Computed values

gaseous tmeda (name: tetramethylethylenediamine) was studied in B2GP-PLYP-D3(BJ)//ωB97X-D3(BJ), where its first vertical ionization energy equals 7.90 eV and its adiabatic ionisation energy equals 6.96 eV. Within ωB97M-V//ωB97X-D3(BJ), gaseous Ge(SH)3 (name: tris(sulfanyl)germanium) (remark: not checked against measurements) is found to have a first vertical ionization energy of 8.03 eV, an adiabatic ionisation energy of 7.00 eV, an EA_vert of 2.03 eV, an EA (adiabatic) of 2.87 eV and a VDE (anion) of 3.57 eV. gaseous OsO2Cl (name: chlorodioxoosmium) was studied in ωB97M-V//ωB97X-D3(BJ) (remark: not checked against measurements), where its first vertical ionization energy equals 10.21 eV, its adiabatic ionisation energy equals 10.00 eV, its EA_vert equals 2.68 eV, its EA (adiabatic) equals 2.88 eV and its VDE (anion) equals 3.10 eV. gaseous SnHF (name: fluorohydridotin) was studied in r2SCAN-D4//ωB97X-D3(BJ) (remark: not checked against measurements), where its first vertical ionization energy equals 9.37 eV, its adiabatic ionisation energy equals 9.22 eV, its EA_vert equals 1.18 eV, its EA (adiabatic) equals 1.28 eV and its VDE (anion) equals 1.32 eV. Within ωB97M-V//ωB97X-D3(BJ), gaseous Hf(MeCp)2(OMe) (name: methoxobis(methylcyclopentadienyl)hafnium) (remark: not checked against measurements) is found to have a first vertical ionization energy of 5.32 eV and an adiabatic ionisation energy of 5.25 eV. Within ωB97M-V//ωB97X-D3(BJ), gaseous AlCl2(SH) (name: dichloro(sulfanyl)aluminium) (remark: not checked against measurements) is found to have a first vertical ionization energy of 10.61 eV, an adiabatic ionisation energy of 10.08 eV, an EA (adiabatic) of 1.03 eV and a VDE (anion) of 2.18 eV. gaseous GeCl4(NHMe2) (name: tetrachloro(dimethylamine)germanium) was studied in ωB97M-V//ωB97X-D3(BJ) (remark: not checked against measurements), where its first vertical ionization energy equals 10.50 eV, its first adiabatic ionization energy (cation fragmented but still loosely held together) equals 8.14 eV, its EA_vert equals 0.59 eV, its EA (adiabatic) equals 1.94 eV and its VDE (anion) equals 3.13 eV. gaseous FeH2(CO)2 (name: dicarbonyldihydridoiron) was studied in r2SCAN-D4//ωB97X-D3(BJ) (remark: not checked against measurements), where its first vertical ionization energy equals 9.23 eV, its first adiabatic ionization energy (cation relaxes to a rearranged structure) equals 7.15 eV, its EA_vert equals 1.49 eV, its EA (adiabatic) equals 2.14 eV and its VDE (anion) equals 2.69 eV.